{"formula": "stannite Cu2HgGeS4", "sg": "No. 121", "case": "Pt_Cu defect, 1 out of 8", "xc": "HSE06", "calculated maximum bandgap in the neighbourhood of the Fermi energy [eV]": 0.455, "calculated energy gap between occupied and unoccupied states [eV]": 0.000, "lab value": "undoped Cu2HgGeS4 (high-temperature orthorhombic, Pmn21): band gap = 1.6 eV"}
{"formula": "monoclinic KAsS3", "sg": "No. 4", "case": "neutral V_As defect, calculated in a cell of 30 atoms", "xc": "r²SCANh", "remark": "doubtful", "calculated maximum bandgap in the neighbourhood of the Fermi energy [eV]": 0.861}
{"formula": "rhombohedral MoBiF6", "sg": "No. 148", "case": "neutral V_Bi defect, calculated in a cell of 32 atoms", "xc": "RS-DDH", "remark": "doubtful", "calculated maximum bandgap in the neighbourhood of the Fermi energy [eV]": 3.580}
{"formula": "titanium(IV) oxide(B)", "xc": "r²SCAN0", "calculated maximum bandgap in the neighbourhood of the Fermi energy [eV]": 5.561, "calculated energy gap between occupied and unoccupied states [eV]": 5.561, "lab value": "band gap = 3.0 eV (TiO2 (B), n-type)"}
{"formula": "MgCdHg6Se8", "sg": "Amm2", "case": "neutral Cd-on-Hg antisite (site 3 of 3), 32-atom cell", "xc": "PBE0", "calculated maximum bandgap in the neighbourhood of the Fermi energy [eV]": 1.001, "calculated energy gap between occupied and unoccupied states [eV]": 1.001}
{"formula": "Bi2S2Se", "case": "ultrathin sheet", "xc": "HSE06", "calculated maximum bandgap in the neighbourhood of the Fermi energy [eV]": 1.673, "calculated energy gap between occupied and unoccupied states [eV]": 1.673}
{"formula": "orthorhombic ordered Ba0.5Sr0.5Al2O4", "sg": "No. 44", "case": "neutral Li_i defect, calculated in a cell of 28 atoms", "xc": "HSE06", "calculated maximum bandgap in the neighbourhood of the Fermi energy [eV]": 5.490, "calculated energy gap between occupied and unoccupied states [eV]": 0.000}
{"formula": "orthorhombic LiSc2NbN4", "sg": "No. 42", "case": "neutral V_N defect (next to 2 Li, 2 Nb and 2 Sc), calculated in a cell of 32 atoms", "xc": "r²SCAN", "calculated maximum bandgap in the neighbourhood of the Fermi energy [eV]": 0.613, "calculated energy gap between occupied and unoccupied states [eV]": 0.000}